Calculations on Ga_{P}^0 in GaIn2PSb2 in P3m1 (24-atom cell, from the pure elements) with mBEEF (remark: doubtful: it includes the strain energy of another functional's geometry) yield a formation energy E_f of 1.49 eV.

Calculations on Mo_{Ag}^0 in AgMo7 in P4/mmm (32-atom cell, Mo-rich) with DFT-HSE06 (remark: doubtful: it includes the strain energy of another functional's geometry) yield a formation energy E_f of 0.00 eV.

Calculations on H_{i}^0 in Ga3NPAs in P3m1 (48-atom cell, from the pure elements) with DFT-r2SCAN yield a formation energy E_f of -0.21 eV.

With r2SCAN+D3(BJ), we obtain for V_{Ga}^0 (site 1 of 3) in AlGa3Cu4O8 in P2/m (32-atom cell, from the pure elements) a formation energy E_f of 7.27 eV.

With r2SCAN+D4, we obtain for Sb_{P}^0 (site 3 of 3) in In6P3As2Sb in P1 (36-atom cell, from the pure elements) a formation energy E_f of 0.36 eV.

Calculations on H_{i}^0 in AlIn5As3Sb3 in Pm (24-atom cell, from the pure elements) with DFT-PBEsol yield a formation energy E_f of 1.04 eV.

Calculations on Ag_{Cr}^0 in CrAg2O2 in P-3m1 (35-atom cell, from the pure elements) with DFT-HSE06 (remark: doubtful: it includes the strain energy of another functional's geometry) yield a formation energy E_f of 7.57 eV.

Calculations on Hf_{Ru}^0 in FeRu2HfC in P4/mmm (30-atom cell, from the pure elements) with DFT-PBEsol yield a formation energy E_f of 1.36 eV.

With DFT-r2SCAN, we obtain for V_{Te}^0 (next to 4 Ag and 2 Bi) in BiAg3Te4 in C2/m (24-atom cell, from the pure elements) a formation energy E_f of 0.95 eV.

With DFT-PBEsol, we obtain for a neutral S vacancy (site 2 of 3) in Cd5ZnS4Se2 in Pmm2 (24-atom cell, from the pure elements) a formation energy E_f of 2.79 eV.

Calculations on Se_{Sn}^0 in SnAg3Se3 in R-3 (28-atom cell, from the pure elements) with vdW-DF (remark: doubtful: it includes the strain energy of another functional's geometry) yield a formation energy E_f of 1.65 eV.

Calculations on V_{Be}^0 in HgCdBeTe3 in Cm (36-atom cell, from the pure elements) with r2SCAN+SOC (remark: doubtful: it includes the strain energy of another functional's geometry) yield a formation energy E_f of 1.65 eV.